At the GGA-PBEsol level, a (100) slab of tetragonal MgSc$_{2}$Sn$_{2}$ (space group P4/mbm) (slab thickness = 3.7 Å) shows a surface energy of 1.2 J/m².